K$_{3}$H$_{2}$F in Immm, under an applied pressure of 1.5 GPa by MACE-MPA-0 (machine-learned potential) (remark: without LO-TO splitting) => highest-frequency Γ mode without LO–TO splitting 746 1/cm